{"formula": "Hf2N4TiZr", "sg": "P2/m", "case": "+2% isotropic strain within the (001) plane", "xc": "optB88-vdW", "density of states within about 0.2 eV of the Fermi energy [states/eV per atom]": 0.396}
{"formula": "BN2Sb", "sg": "R3m", "xc": "rev-vdW-DF2", "density of states within about 0.2 eV of the Fermi energy [states/eV per atom]": 0.242, "mean carrier speed at the Fermi energy [10⁵ m/s]": 4.786}
{"formula": "HfZr2Nb2N5", "sg": "R3m", "case": "+1% uniaxial strain along [0001], other dimensions held", "xc": "PBE", "density of states within about 0.2 eV of the Fermi energy [states/eV per atom]": 0.363, "energy relative to the unstrained structure [meV atom⁻¹]": 1.454, "uniaxial stress σ (positive in tension) [GPa]": 4.123}
{"formula": "InScMn2O6", "sg": "P-3m1", "case": "spins alternating (0001) planes", "xc": "PBEsol", "density of states within about 0.2 eV of the Fermi energy [states/eV per atom]": 0.134, "largest single-site spin moment (m_max) [μ_B]": 3.323, "energy relative to the FM-initialized state [meV per Mn atom]": -1.40}
{"formula": "CuO6Pb2Te", "sg": "Fm-3m", "xc": "r2SCAN+rVV10", "remark": "doubtful: a missing or small moment may come from starting with too little spin, or none", "density of states within about 0.2 eV of the Fermi energy [states/eV per atom]": 0.303}
{"formula": "β′-AgZn", "xc": "PBEsol", "density of states within about 0.2 eV of the Fermi energy [states/eV per atom]": 0.235, "mean carrier speed at the Fermi energy [10⁵ m/s]": 14.22}
{"formula": "Co2AlGa", "sg": "Fm-3m", "xc": "PBEsol", "density of states within about 0.2 eV of the Fermi energy [states/eV per atom]": 0.585, "mean carrier speed at the Fermi energy [10⁵ m/s]": 2.780, "shear modulus (VRH average) [GPa]": 96.77, "polycrystalline Young's modulus (Hill) [GPa]": 249.8, "C11 [GPa]": 272.0, "C12 [GPa]": 162.0}
{"formula": "Hf", "sg": "Im-3m", "case": "under 2 GPa", "xc": "BLYP", "density of states within about 0.2 eV of the Fermi energy [states/eV per atom]": 1.871, "mean carrier speed at the Fermi energy [10⁵ m/s]": 4.005, "C11 [GPa]": 85.33, "C12 [GPa]": 120.8, "C44 [GPa]": 45.61}
{"formula": "MoS3SeTa", "sg": "P3m1", "case": "+3% isotropic strain within the (0001) plane", "xc": "rev-vdW-DF2", "density of states within about 0.2 eV of the Fermi energy [states/eV per atom]": 0.441, "energy relative to the unstrained structure [meV atom⁻¹]": 25.95, "mean biaxial stress (tension positive) [GPa]": 6.733}
{"formula": "FeNiSbCl", "sg": "P3m1", "xc": "PBEsol", "density of states within about 0.2 eV of the Fermi energy [states/eV per atom]": 0.649, "mean carrier speed at the Fermi energy [10⁵ m/s]": 1.795, "spin polarisation in the vicinity of the Fermi level [%]": -0.74, "largest single-site spin moment (m_max) [μ_B]": 2.524}
{"formula": "NNb", "sg": "P63mc", "case": "under 9 GPa", "xc": "r2SCAN", "density of states within about 0.2 eV of the Fermi energy [states/eV per atom]": 0.242, "mean carrier speed at the Fermi energy [10⁵ m/s]": 3.264}
{"formula": "TaTiCo6", "sg": "P-6m2", "case": "on the lattice of TaVCo6", "xc": "r2SCAN", "density of states within about 0.2 eV of the Fermi energy [states/eV per atom]": 0.837}
{"formula": "CoCu2", "sg": "I4/mmm", "case": "+2% biaxial strain in the (110) plane", "xc": "PBEsol", "density of states within about 0.2 eV of the Fermi energy [states/eV per atom]": 0.793, "mean carrier speed at the Fermi energy [10⁵ m/s]": 3.606, "spin polarisation in the vicinity of the Fermi level [%]": -60.46, "largest single-site spin moment (m_max) [μ_B]": 1.615, "energy relative to the unstrained structure [meV atom⁻¹]": 2.730, "mean biaxial stress (tension positive) [GPa]": 2.058}
{"formula": "L10 PdPt", "case": "-0.75% isotropic strain within the (001) plane", "xc": "r2SCAN", "density of states within about 0.2 eV of the Fermi energy [states/eV per atom]": 1.792, "mean carrier speed at the Fermi energy [10⁵ m/s]": 3.366}
{"formula": "CoAu2CuSn4", "sg": "P2/m", "case": "+0.75% uniaxial strain along [001]", "xc": "r2SCAN", "density of states within about 0.2 eV of the Fermi energy [states/eV per atom]": 0.483, "energy relative to the unstrained structure [meV atom⁻¹]": 0.363, "uniaxial stress σ (positive in tension) [GPa]": 0.727}
{"formula": "MoO6W", "sg": "P4/mmm", "case": "under 12 GPa", "xc": "PBE", "density of states within about 0.2 eV of the Fermi energy [states/eV per atom]": 0.091}